First-principles data

crystal	symmetry	system	method	formation energy per atom [eV per atom]	measured
Ba2SrWO6	F-43m	-	r²SCAN	-2.75	-
rhombohedral LiAsO3	R3c	no spin	PBE	-1.39	-
Hf3Nb2Si3	P63/mcm	-	r²SCAN	-0.82	-
orthorhombic VSi2	Fddd	-	r²SCAN	-0.44	VSi2 (P6222): formation enthalpy -30 kcal/mol (298 K)
orthorhombic Sr2ErRh2	Immm	-	r²SCAN	-0.43	-
cubic ScCo4Cu	F-43m	-	r²SCAN	-0.08	-
monoclinic NaLi3(SO4)2	P2	-	HSE06	-1.92	-
Mg5Mn2O7	I4/mmm	-	r²SCAN	-2.63	-
tetragonal CdRu2O6	P4_2/mnm	-	r²SCAN	-1.08	-
orthorhombic ReOs	Pnma	-	PBE	-0.09	-
CrTiO3	R32	-	r2SCAN+rVV10	-2.83	-
trigonal Ni2TeO6	P-31m	-	r2SCAN+rVV10	-1.03	-
Tb3InN	Pm-3m	-	PBE	-0.98	-
rhombohedral TlPF6	R-3m	-	r²SCAN	-2.71	-
cubic Cs2Hg	Fm-3m	-	PBE	-0.15	-
CoBrF	I212121	-	r2SCAN+U	-1.40	-